According to r2SCAN+rVV10, a shorted capacitor of polar (Pca21) Hf0.5Zr0.5O2 (001) between Rh(110) electrodes (8 cation planes thick, ordered alloy, fcc Rh strained to fit the film, abrupt single-domain model, polarization counted from cubic fluorite, at the interface that the polarization points away from) (remark: not checked against measurements) has an areal density of contacts between oxygen in the film and rhodium in the electrode of 10.1 per nm², a length of the shortest contact between oxygen in the film and rhodium in the electrode of 1.95 Å, an interatomic distance averaged over O(film)···Rh(electrode) contacts of 2.06 Å, an areal density of contacts between zirconium in the film and rhodium in the electrode of 10.1 per nm², a length of the shortest contact between zirconium in the film and rhodium in the electrode of 2.99 Å and an interatomic distance averaged over Zr(film)···Rh(electrode) contacts of 3.45 Å.

According to r2SCAN+rVV10, a shorted ferroelectric capacitor with P4mm BaTiO$_3$(001) meeting the terminal Rh plane of RhAl(001) at both interfaces (17 cation planes thick, ending in TiO2, CsCl-type RhAl strained to fit the film, abrupt single-domain model, at the interface that the polarization points away from) (remark: not checked against measurements; the electrode is strained by up to 5.7%) has an areal density of contacts between oxygen in the film and rhodium in the electrode of 12.7 per nm², a length of the shortest contact between oxygen in the film and rhodium in the electrode of 2.09 Å, an interatomic distance averaged over O(film)···Rh(electrode) contacts of 2.09 Å, an areal density of contacts between titanium in the film and rhodium in the electrode of 25.4 per nm², a length of the shortest contact between titanium in the film and rhodium in the electrode of 2.94 Å and an interatomic distance averaged over Ti(film)···Rh(electrode) contacts of 2.94 Å.

According to r2SCAN+rVV10, a shorted capacitor of tetragonal (P4mm) KNbO3 (001) between Rh(001) electrodes (17 cation planes thick, ending in NbO2, fcc Rh strained to fit the film, abrupt single-domain model, at the interface that the polarization points toward) (remark: not checked against measurements) has an areal density of contacts between oxygen in the film and rhodium in the electrode of 12.7 per nm², a length of the shortest contact between oxygen in the film and rhodium in the electrode of 2.07 Å, an interatomic distance averaged over O(film)···Rh(electrode) contacts of 2.07 Å, an areal density of contacts between niobium in the film and rhodium in the electrode of 25.4 per nm², a length of the shortest contact between niobium in the film and rhodium in the electrode of 2.79 Å and an interatomic distance averaged over Nb(film)···Rh(electrode) contacts of 2.79 Å.

According to r2SCAN+rVV10, a shorted ferroelectric capacitor with P4mm PbTiO$_3$(001) meeting the terminal Rh plane of RhAl(001) at both interfaces (16 cation planes thick, ending in TiO2 below and PbO above, CsCl-type RhAl strained to fit the film, abrupt single-domain model, polarized toward the top interface, at the interface that the polarization points away from) (remark: not checked against measurements; the electrode is strained by up to 7.8%) has an areal density of contacts between oxygen in the film and rhodium in the electrode of 13.3 per nm², a length of the shortest contact between oxygen in the film and rhodium in the electrode of 2.05 Å, an interatomic distance averaged over O(film)···Rh(electrode) contacts of 2.05 Å, an areal density of contacts between titanium in the film and rhodium in the electrode of 26.6 per nm², a length of the shortest contact between titanium in the film and rhodium in the electrode of 3.06 Å and an interatomic distance averaged over Ti(film)···Rh(electrode) contacts of 3.06 Å.